{"compound": "CdRhZr4", "space_group": "P4/mmm, No. 123", "method": "DFT (r2SCAN)", "absorption cross section per particle volume (C_abs/V) for a small sphere immersed in water, 400 to 700 nm [μm²/μm³]": 14, "absorption cross section per particle volume (C_abs/V) for a small sphere immersed in water, 700 to 1350 nm [μm²/μm³]": 4.6}
{"compound": "InPt4Ba2Ge3", "space_group": "P-4m2, No. 115", "method": "DFT (r2SCAN)", "absorption cross section per particle volume (C_abs/V) for a small sphere immersed in water, 400 to 700 nm [μm²/μm³]": 26, "absorption cross section per particle volume (C_abs/V) for a small sphere immersed in water, 700 to 1350 nm [μm²/μm³]": 6.2}
{"compound": "ZnPdIrHf", "space_group": "F-43m, No. 216", "method": "DFT (r2SCAN)", "absorption cross section per particle volume (C_abs/V) for a small sphere immersed in water, 400 to 700 nm [μm²/μm³]": 19, "absorption cross section per particle volume (C_abs/V) for a small sphere immersed in water, 700 to 1350 nm [μm²/μm³]": 5.9}
{"compound": "PdCaBa", "space_group": "Pmma, No. 51", "method": "r²SCAN+rVV10", "absorption cross section per particle volume (C_abs/V) for a small sphere immersed in water, 400 to 700 nm [μm²/μm³]": 31, "absorption cross section per particle volume (C_abs/V) for a small sphere immersed in water, 700 to 1350 nm [μm²/μm³]": 7.4}
{"compound": "La2ScCu2", "space_group": "P4/mbm", "method": "DFT (r2SCAN)", "absorption cross section per particle volume (C_abs/V) for a small sphere immersed in water, 400 to 700 nm [μm²/μm³]": 24, "absorption cross section per particle volume (C_abs/V) for a small sphere immersed in water, 700 to 1350 nm [μm²/μm³]": 4.1}
{"compound": "CsCl-type InY", "method": "DFT (r2SCAN)", "absorption cross section per particle volume (C_abs/V) for a small sphere immersed in water, 400 to 700 nm [μm²/μm³]": 14, "absorption cross section per particle volume (C_abs/V) for a small sphere immersed in water, 700 to 1350 nm [μm²/μm³]": 3.6}
{"compound": "InPtMg3", "space_group": "Pmmn, No. 59", "method": "DFT (r2SCAN)", "absorption cross section per particle volume (C_abs/V) for a small sphere immersed in water, 400 to 700 nm [μm²/μm³]": 17, "absorption cross section per particle volume (C_abs/V) for a small sphere immersed in water, 700 to 1350 nm [μm²/μm³]": 3.9}
{"compound": "Pt9Zr2Sb", "space_group": "P4/mmm, No. 123", "method": "DFT (r2SCAN)", "absorption cross section per particle volume (C_abs/V) for a small sphere immersed in water, 400 to 700 nm [μm²/μm³]": 7.6, "absorption cross section per particle volume (C_abs/V) for a small sphere immersed in water, 700 to 1350 nm [μm²/μm³]": 2.5}
{"compound": "In6IrMg12", "space_group": "R-3, No. 148", "method": "DFT (r2SCAN)", "absorption cross section per particle volume (C_abs/V) for a small sphere immersed in water, 400 to 700 nm [μm²/μm³]": 9.7, "absorption cross section per particle volume (C_abs/V) for a small sphere immersed in water, 700 to 1350 nm [μm²/μm³]": 2.1}
{"compound": "SnAu9Ag2", "space_group": "P4/mmm, No. 123", "method": "DFT (r2SCAN)", "absorption cross section per particle volume (C_abs/V) for a small sphere immersed in water, 400 to 700 nm [μm²/μm³]": 25, "absorption cross section per particle volume (C_abs/V) for a small sphere immersed in water, 700 to 1350 nm [μm²/μm³]": 2.1}
{"compound": "In2Rh6C", "space_group": "P4/mmm, No. 123", "method": "DFT (r2SCAN)", "absorption cross section per particle volume (C_abs/V) for a small sphere immersed in water, 400 to 700 nm [μm²/μm³]": 16, "absorption cross section per particle volume (C_abs/V) for a small sphere immersed in water, 700 to 1350 nm [μm²/μm³]": 3.9}
{"compound": "HfGe2", "space_group": "P6222", "method": "DFT (r2SCAN)", "absorption cross section per particle volume (C_abs/V) for a small sphere immersed in water, 400 to 700 nm [μm²/μm³]": 11, "absorption cross section per particle volume (C_abs/V) for a small sphere immersed in water, 700 to 1350 nm [μm²/μm³]": 4.3}